{"compound": "trigonal GST-225", "system": "+3.6% shear strain between [0001] and [1-100]", "measured": "unstrained Ge2Sb2Te5 (hexagonal, P-3m1): optical gap = 0.5 eV", "method": "HSE06@PBE", "calculated band gap Eg [eV]": 0.46}